Simulation summary

Formula & System & Functional & Remark & N–N bond distance [Å] & Highest harmonic vibrational frequency of the defect atoms (host fixed) [cm⁻¹] & ⟨q$_{Bader}$⟩ of those N atoms [e] \\
\hline
N$_{2}$ interstitial in amorphous InGaZnO$_{4}$ & net charge 0, intact N$_{2}$ molecule, not metal-bound at either N & r2SCAN & a learned potential made the glass & 1.099 & 2330 & -0.06 \\
an interstitial N2 molecule in amorphous In-Ga oxide (In:Ga = 2:1) & charge 0, as an N2 molecule, with N bonded to no metal, and N bonded to In at 2.48 Å & r2SCAN & a learned potential made the glass & 1.103 & 2282 & -0.08 \\
molecular N$_{2}$ at an interstitial site in a-In-Ga-O (In:Ga atomic ratio 3:1) & charge 0, as an N2 molecule, with N bonded to no metal, and N bonded to In at 2.51 Å & r2SCAN & a learned potential made the glass & 1.097 & 2351 & -0.06 \\
molecular N$_{2}$ at an interstitial site in a-Ga-Zn-O (Ga:Zn atomic ratio 5:1) & net charge 0, intact N$_{2}$ molecule, not metal-bound at either N & r2SCAN & a learned potential made the glass & 1.093 & 2400 & -0.04 \\